Simulation summary

clean Ru(0001), reaction Hf(MeCp)2Me(OMe) → C14H19HfO* + H* (by C-H scission; Hf(MeCp)2Me(OMe) = methoxo(methyl)bis(methylcyclopentadienyl)hafnium) at a full inhibitor layer of ethanol (bound by EtOH → C2H5O* + ½ H2; 5.7 per nm²), less one molecule per cell,, 1.57 nm² supercell
functional: r2SCAN+rVV10
remark: an unconfirmed saddle; the inhibitors move aside, over an unknown barrier
Bader charge on the reacting Ru atom in the transition state: 0.10 e
Bader charge on the reacting C atom in the transition state: -0.15 e
Bader charge on the reacting H atom in the transition state: -0.05 e